Computed values

| Compound | Space group | Case | Functional | Result |
|---|---|---|---|---|
| Nb4ZnAlC2 | P-6m2 | N substituting for C, 1 in 8 | DFT (r2SCAN) | density of states within about 0.4 eV of the Fermi level 0.435 states/eV per atom |
| Mn3GaVSe8 | #160 | neutral vacant selenium site (Va_Se) (next to 1 Ga, 2 Mn and 1 V), 26 atoms per supercell | DFT (r2SCAN) | density of states within about 0.4 eV of the Fermi level 0.344 states/eV per atom; spin polarisation near the Fermi level 98.65 %; net spin moment of the cell 26 μB; largest spin moment on one atom 3.999 μB |